LaS4SiTl (P2_1) by r2SCAN+rVV10 => distance to the next valence band 0.00 eV
Cu2ZnSnS4 (I-42m) by r2SCAN => distance to the next valence band 0.00 eV
Ag2Cs2GeS4 (Fddd) by r2SCAN+rVV10 => distance to the next valence band 0.00 eV
O5TaV (P4/n) by r2SCAN => distance to the next valence band 0.00 eV
BaBi2F8 (C2/m) by r2SCAN => distance to the next valence band 0.33 eV
Na2SrThF8 (I-4m2) by r2SCAN => distance to the next valence band 0.04 eV
Na4SeS (P4/mmm) by r2SCAN => distance to the next valence band 0.00 eV
C7H7ClN2 (P-1) by r2SCAN+rVV10 => distance to the next valence band 0.01 eV
scandium iodate (R-3) by r2SCAN+rVV10 => distance to the next valence band 0.00 eV
RbHg3F7 (C2/m) by r2SCAN => distance to the next valence band 0.15 eV
C8H13NO5S (Cmc2_1) by r2SCAN+rVV10 => distance to the next valence band 0.26 eV
Cr2O8RbSc (Pnma) by r2SCAN => distance to the next valence band 0.00 eV
HIMgS (P6_3mc) by r2SCAN+rVV10 => distance to the next valence band 0.00 eV
barium uranate (Pbcm) by r2SCAN => distance to the next valence band 0.00 eV
AlF6InSr (P312) by r2SCAN => distance to the next valence band 2.41 eV
tin(II) iodide (P6_3mc) by r2SCAN+rVV10 => distance to the next valence band 0.45 eV
CsWAsO6 (Ima2) by r2SCAN => distance to the next valence band 0.15 eV
C14H16MgN2O12 (P-1) by r2SCAN+rVV10 => distance to the next valence band 0.09 eV
ordered KI0.75Cl0.25 (Cmmm) by r2SCAN+rVV10 => distance to the next valence band 0.02 eV
PdPtSn2Zr2 (Pm) by r2SCAN => distance to the next valence band 0.00 eV
AgFr5O2Se (P4/mmm) by r2SCAN+rVV10 => distance to the next valence band 0.00 eV
cadmium diphosphide (P2_1/c) by r2SCAN => distance to the next valence band 0.03 eV
ILi2RbTe (I4mm) by r2SCAN+rVV10 => distance to the next valence band 0.12 eV
Br5I2Mg2Rb3 (I4/mmm) by r2SCAN+rVV10 => distance to the next valence band 0.00 eV
N2SrZr (I-42d) by r2SCAN => distance to the next valence band 0.00 eV
DyN4Sm2Y (P2/m) by r2SCAN => distance to the next valence band 0.00 eV
LaPSeSr (R3m) by r2SCAN+rVV10 => distance to the next valence band 0.00 eV
C10H4Cl5NO2S (P-1) by r2SCAN+rVV10 => distance to the next valence band 0.01 eV
NaO6Ra2Re (Fm-3m) by r2SCAN => distance to the next valence band 0.00 eV
Ga2O4Sn (Ama2) by r2SCAN => distance to the next valence band 0.07 eV
Cs2PdTeO6 (P-3m1) by r2SCAN => distance to the next valence band 0.08 eV
CeK3S8Sm3 (R-3m) by r2SCAN+rVV10 => distance to the next valence band 0.00 eV